DFT results

Zn4GaAlO7 (space group P63/mmc), on the lattice of Zn4InAlO7
functional: DFT (PBEsol)
electron effective mass: 0.21 electron masses

NaMnAsO$_4$ (space group I-4, no. 82), 120° magnetic spiral
functional: PBEsol+U
magnetic moment: 0.0 μB per atom

C6H8O4 (space group P1), at 1 GPa
functional: DFT (r2SCAN)
remark: doubtful
electron effective mass: 2.39 electron masses

Ag3PSe4 (space group Pmn21), +1.5% biaxial strain in the (001) plane
functional: DFT (r2SCAN)
volume: 25 Å³ per atom

C$_3$H$_6$Cl$_6$Si$_3$ (space group P-1, no. 2), P = 0.5 GPa
functional: rVV10
theoretical band gap: 5.0 eV

bcc In
functional: optB88-vdW
density of states within about 0.2 eV of the Fermi level: 0.476 states/eV per atom
mean Fermi velocity: 13.85 10⁵ m/s
elastic constant C11: 33.30 GPa
elastic constant C12: 33.04 GPa
elastic constant C44: 8.55 GPa

Ti-Ta-Rh compound Ti$_2$TaRh (space group Ama2, no. 40)
functional: SevenNet-0 (machine-learned potential)
lowest optical phonon at the zone centre (negative if imaginary): 75.78 cm⁻¹

Sc2O3 (space group Pbca)
functional: DD-RSH-CAM
theoretical smallest direct gap: 7.391 eV
measured: Sc2O3 (Ia-3): band gap = 5.9 eV (single crystal)

lithium germanide (LiGe$_2$) (space group R-3m, no. 166)
functional: DFT (PBEsol)
theoretical band gap: 0.0 eV

Be$_2$STe (space group I-42d, no. 122)
functional: MACE-MPA-0 (machine-learned potential)
volume: 19 Å³ per atom

Rh-Sn-Pb compound Rh$_2$Sn$_3$Pb (space group Fmm2, no. 42)
functional: DFT (PBEsol)
density of states within about 0.2 eV of the Fermi level: 0.417 states/eV per atom
shear modulus (Hill average): 51.23 GPa
Young's modulus (Hill average): 134.2 GPa
Poisson's ratio (Hill average): 0.310
longitudinal speed of sound in a polycrystal: 4.172 km/s
transverse speed of sound in a polycrystal: 2.190 km/s

C$_{10}$H$_{14}$O$_4$Pt (space group P-1, no. 2)
functional: MVS
remark: doubtful
hole mass (harmonic mean over directions): 2.214 m_e

GeSiCSn (space group Pmm2)
functional: MN15-L
density of states within about 0.2 eV of the Fermi level: 0.145 states/eV per atom

SnAu$_2$SbBi$_2$ (space group Cm, no. 8)
functional: DFT (PBEsol)
bulk modulus: 71 GPa

V$_{12}$GeAs$_3$ (space group Fm-3, no. 202)
functional: vdW-DF3-opt2
volume: 13 Å³ per atom

Fe-Pb compound Fe$_3$Pb$_4$ (space group C2/m, no. 12)
functional: PBEsol+DMFT
largest lasting moment of a d shell in the paramagnet: 2.199 μB
largest instantaneous moment of a d shell: 2.539 μB

gadolinium molybdenum oxide (Gd$_2$MoO$_6$) (space group I-42m, no. 121), P = 16 GPa
functional: mBEEF
magnetic moment: 1.6 μB per atom

barium calcium manganese oxide (BaCaMnO$_4$) (space group I4mm, no. 107)
functional: vdW-DF
largest spin moment on one atom: 2.462 μB

Gd-Au-In compound Gd$_2$Au$_2$In (space group P4/mbm, no. 127)
functional: DFT (PBEsol)
remark: doubtful
spin polarisation near the Fermi level: -19.74 %

Ru-In compound RuIn$_3$ (space group P4$_2$/mnm, no. 136), uniaxially strained by +1% along [100]
functional: hybrid DFT (HSE06)
theoretical band gap: 0.5 eV

Ta-Al compound Ta$_2$Al (space group I4/mmm, no. 139)
functional: DFT (PBEsol)
density of states within about 0.2 eV of the Fermi level: 0.972 states/eV per atom
mean Fermi velocity: 3.003 10⁵ m/s
shear modulus (Hill average): 52.85 GPa
Young's modulus (Hill average): 143.9 GPa
elastic constant C11: 213.3 GPa
elastic constant C12: 194.7 GPa

C14H20CuF12N2O2 (space group P2/c)
functional: PBEsol+SOC
magnetic moment: 0.0 μB per atom

Co-Ni-Cu compound Co$_3$Ni$_3$Cu (space group Cm, no. 8)
functional: MACE-MPA-0 (machine-learned potential)
bulk modulus: 198 GPa

Ba-La-Hg compound BaLa$_2$Hg$_4$ (space group Immm, no. 71)
functional: AM05
density of states within about 0.2 eV of the Fermi level: 0.911 states/eV per atom

Ru4Pd4Ni (space group I4/mmm), +2% uniaxial strain along [001]
functional: DFT (r2SCAN)
volume: 14 Å³ per atom

barium aluminum niobium oxide (Ba$_2$AlNbO$_6$) (space group Fm-3m, no. 225), under biaxial strain of -1% in the (111) plane
functional: LAK
theoretical band gap: 3.7 eV

CrIr3 (space group Cmcm)
functional: hybrid DFT (HSE06)
theoretical band gap: 0.0 eV

CFN (space group I4mm)
functional: AFQMC
cohesive energy: 4.477 eV/atom

C7H5NO5 (space group P-1), +1.5% biaxial strain in the (001) plane
functional: HSE06+D3
theoretical band gap: 3.6 eV

C5H5N3O (space group P-1), at 6 GPa
functional: r2SCAN+D3(BJ)
remark: without LO-TO splitting
highest zone-center phonon: 3568 cm⁻¹

C$_2$H$_4$As$_4$ (space group Cc, no. 9)
functional: B3LYP
theoretical band gap: 2.6 eV

Ni3Al (space group I4/mmm)
functional: DFT (r2SCAN)
density of states within about 0.2 eV of the Fermi level: 1.242 states/eV per atom
mean Fermi velocity: 1.861 10⁵ m/s
shear modulus (Hill average): 70.57 GPa
Young's modulus (Hill average): 189.5 GPa
elastic constant C11: 275.5 GPa
elastic constant C12: 134.5 GPa
measured: Ni3Al (L1_2, Pm-3m): shear modulus = 77.8 GPa; Ni3Al (γ', Pm-3m): Young's modulus = 201 GPa (polycrystalline average)